DFT results

Formula	System	Theory	Remark	Result
amorphous Al2O3 on amorphous In3GaZn2O8	O atom (bonded to 2 Ga at 1.81 to 1.86 Å and 1 Zn at 1.96 Å; 4.5 Å from the defect's centre; 2.3 Å into the amorphous In3GaZn2O8 from the interface) at an O vacancy with added NH (charge 0; 1.1 Å into the amorphous In3GaZn2O8 from the interface) in a stack	HSE06 ΔSCF	atoms' shifts narrowly missed their lab check; one small model of the interface	O 1s core-level shift with respect to the mean binding energy in the interior of a-In₃GaZn₂O₈ without the defect 0.36 eV
clean (0001)-oriented α-Al₂O₃ surface	O atom (bonded to C, and to Al of the surface) of intact adsorbed COS, coverage 0.73 per nm²	HSE06 ΔSCF on r²SCAN+rVV10 geometries	not checked against measurements	O 1s binding energy minus that of O bonded to C in gaseous COS -2.50 eV
amorphous indium gallium zinc oxide with an atomic ratio of In:Ga:Zn = 1:3:6	O atom (neighbours Zn at 1.90 Å (which has 3 O), Zn at 1.97 Å (4 O), Zn at 2.02 Å (4 O), Zn at 2.05 Å (4 O); 2.74 Å from the defect) at an O vacancy (charge +2; the missing O was bonded to 1 Ga and 3 Zn; nearest metals Zn at 2.3 Å, Zn at 2.5 Å, Zn at 2.6 Å, Ga at 2.8 Å and Zn at 3.2 Å)	LAK ΔSCF on r²SCAN geometries	not checked against measurements; a learned potential made the glass; includes a lasting rearrangement of the glass; without the cell's charged background, about 0.2 eV higher per unit of positive charge	O 1s BE shift vs. mean O BE of the defect-free film 0.58 eV
amorphous SiO₂ surface with OH at an areal density of 4.1 nm⁻²	O atom (bonded to C and Hf; one of 4 alike) of intact adsorbed Hf(OEt)4, coverage 0.34 per nm²	PBEsol ΔSCF on r²SCAN+rVV10 geometries	not checked against measurements; one small patch, and a learned potential made the glass; the surface is metastable, as it has a lower form; at best metastable, as a reacted form is lower	core-level O 1s binding-energy shift (relative to O bonded to C and Hf in gaseous Hf(OEt)4, a mean over 4 such atoms) 0.11 eV